Computed values

formula  symmetry  system  functional  remark  result
AgSe2O5  P-1  Cd substituting for Ag, 1 in 4  DFT-LDA  doubtful  net spin moment of the cell 0.000 μB; largest spin moment on one atom 0.000 μB
(010) Zn₃SSe₂ surface  Cc  17.6 Å thick film  DFT-LDA  -  ionization potential 6.0 eV
ZrHf₂S₄Se₂  P3̄m1  neutral Se vacancy, 36-site supercell  DFT-LDA  doubtful: the moment doesn't fit the electron count, so bands are partly filled on this k-mesh  net spin moment of the cell 1.519 μB; largest spin moment on one atom 0.374 μB
Sn₃TiS₈  P3̄m1  -  r²SCAN+D3(BJ)  -  lattice constant a 3.603 Å; lattice constant c 23.52 Å